DFT-HSE06 run on Mg2Sn2GeO8 [C2/m], (100) surface, 10.0 Å film finished: theoretical direct band gap = 4.472 eV